Simulation summary

According to GGA-PBEsol, a (100) slab of cobalt tellurite (CoTeO₃) [Pnma] (12.0 Å thick film) (remark: not the ground state) has an electron affinity of 5.3 eV.